Calculated properties

formula	space group	method	mixing enthalpy with respect to F4̄3m MgLaZnIn and F4̄3m MgLaCdIn [meV atom⁻¹]
cubic ordered MgZn₀.₇₅Cd₀.₂₅LaIn	P4̄3m, no. 215	r²SCAN	0.471